Compound & Symmetry & Functional & Result \\
\hline
SrLaY2Fe & P4/mmm & r2SCAN meta-GGA & maximum spin moment within an atomic sphere 1.71 Bohr magnetons \\
Ca3Mn(SO4)2(OH)6·3H2O & P63/mmc & r2SCAN+U & maximum spin moment within an atomic sphere 2.68 Bohr magnetons; avg. spin splitting (VBM − 1 eV to VBM) 0.002 eV; mean spin splitting ⟨ΔEs⟩ of the empty bands (lowest 1 eV) 0.00 eV; total energy of the lowest non-AM ordering minus that of the lowest AM ordering 0.0 meV per magnetic atom \\
Ta2FePd9 & P4/mmm & r2SCAN meta-GGA & maximum spin moment within an atomic sphere 3.45 Bohr magnetons \\
Fe3ZnC & R-3m & r2SCAN meta-GGA & maximum spin moment within an atomic sphere 2.42 Bohr magnetons \\
HfVInC & P63mc & r2SCAN meta-GGA & maximum spin moment within an atomic sphere 0.69 Bohr magnetons; avg. spin splitting (VBM − 1 eV to VBM) 0.012 eV; mean spin splitting ⟨ΔEs⟩ of the empty bands (lowest 1 eV) 0.013 eV; maximum spin polarisation of the current 0.0 % \\
YTaSi & I4/mmm & r2SCAN meta-GGA & maximum spin moment within an atomic sphere 0.18 Bohr magnetons \\
Fe2CuAl2 & R-3m & r2SCAN meta-GGA & maximum spin moment within an atomic sphere 2.48 Bohr magnetons \\
ScZrMnSi2 & C2/m & r2SCAN meta-GGA & maximum spin moment within an atomic sphere 2.98 Bohr magnetons \\
GdI2Cl & C2/m & r2SCAN+rVV10 & maximum spin moment within an atomic sphere 6.95 Bohr magnetons \\
MoFePt6 & P4/mmm & r2SCAN meta-GGA & maximum spin moment within an atomic sphere 3.53 Bohr magnetons \\
CoGa2TeO6 & C2/c & r2SCAN+U & maximum spin moment within an atomic sphere 2.59 Bohr magnetons \\
Fr2PuO5 & P4/mmm & r2SCAN+U & maximum spin moment within an atomic sphere 1.07 Bohr magnetons \\